Formula, Symmetry, Case, Method, Remark, ΔE_sub [eV]
Ca3Ir4Si4, I-42m, "Ag substituting for Ir, 1 in 12", TM, doubtful: it includes the strain energy of another functional's geometry, 1.63
delafossite PdCoO2, R-3m, "Hf substituting for Pd, 1 in 7", vdW-DF2, -, -3.97
BaPtSnGe2, "I4mm, tetragonal", "palladium replacing platinum (PdPt), 1/5 substitution", DFT-HSE06, -, 0.32
Ba3AlO5, "I4/mcm, tetragonal", "cadmium replacing aluminum (CdAl), 1/8 substitution", r²SCAN+SOC, doubtful: it includes the strain energy of another functional's geometry, 8.07
double perovskite Ba2YSbO6, "Fm-3m, cubic", "hafnium replacing yttrium (HfY), 1/4 substitution", DFT-PBEsol, doubtful, 1.57
Ni2GaGeO6, R3, "Fe substituting for Ga, 1 in 4", BEEF-vdW, doubtful: it includes the strain energy of another functional's geometry, 2.05
Sc2C, "P-3m1, trigonal", "tantalum replacing scandium (TaSc), 1/18 substitution", vdW-DF-cx, doubtful: it includes the strain energy of another functional's geometry, 0.16
MoPt2Si3, "Pmc21, orthorhombic", "palladium replacing platinum (PdPt) (10-fold site), 1/8 substitution", optPBE-vdW, doubtful: it includes the strain energy of another functional's geometry, 0.24
chalcopyrite ZnGeP2, I-42d, "Au substituting for Ge, 1 in 8", DFT-HSE06, doubtful: it includes the strain energy of another functional's geometry, 2.78
TiNiCuZn, "F-43m, cubic", "platinum replacing copper (PtCu), 1/8 substitution", DFT-PBEsol, -, -1.37
L12 TiPd3, Pm-3m, "Cd substituting for Ti, 1 in 8", DFT-PBEsol, -, 0.93
Mg14MnBi, "P-6m2, hexagonal", "calcium replacing magnesium (CaMg) (next to 2 Bi and 10 Mg), 1/42 substitution", DFT-HSE06, doubtful: it includes the strain energy of another functional's geometry, -0.28
Tl2ReCl6, "Fm-3m, cubic", "zinc replacing thallium (ZnTl), 1/8 substitution", r²SCAN+rVV10, not the ground state; doubtful: the cell's symmetry or starting geometry may have kept it from a lower structure, 2.67
In2Al3P2As3, "Cm, monoclinic", "mercury replacing aluminum (HgAl) (next to 1 As and 3 P), 1/15 substitution", PBEsol+D3(BJ), doubtful: it includes the strain energy of another functional's geometry, 1.86
bridgmanite (MgSiO3), Pnma, "H substituting for O (4-fold site), 1 in 24", vdW-DF2, doubtful: it includes the strain energy of another functional's geometry, 6.84
kesterite-type Cu2ZnGeS4, -, "silicon replacing zinc (SiZn), 1/5 substitution", r²SCAN+rVV10, doubtful: it includes the strain energy of another functional's geometry, 2.99
In4As3Sb, "Pmm2, orthorhombic", "sulfur replacing arsenic (SAs) (site 2 of 2), 1/12 substitution", DFT-r2SCAN, doubtful, -0.26
PbTi3O7, "P21/m, monoclinic", "tantalum replacing titanium (TaTi) (site 3 of 3), 1/12 substitution", r²SCAN+rVV10, -, 1.28
pilsenite (Bi4Te3), -, "beryllium replacing bismuth (BeBi) (3-fold site), 1/16 substitution", optB88-vdW, doubtful: it includes the strain energy of another functional's geometry, 1.85
Cd4HgZn3Se8, "P3m1, trigonal", "sulfur replacing selenium (SSe) (site 4 of 8), 1/24 substitution", DFT-HSE06, doubtful: it includes the strain energy of another functional's geometry, -0.12
IrCoNi2Al4, "R-3m, rhombohedral", "palladium replacing iridium (PdIr), 1/4 substitution", DFT-HSE06, doubtful, 0.53
cubic Laves phase LaAl2, -, "germanium replacing aluminum (GeAl), 1/16 substitution", DFT (LDA), doubtful: it includes the strain energy of another functional's geometry, -0.28
alpha-Ti2O3, -, "magnesium replacing titanium (MgTi), 1/16 substitution", r²SCAN+rVV10, -, -0.11
ScTaCr4, F-43m, "Ti substituting for Sc, 1 in 4", DFT-HSE06, -, -0.91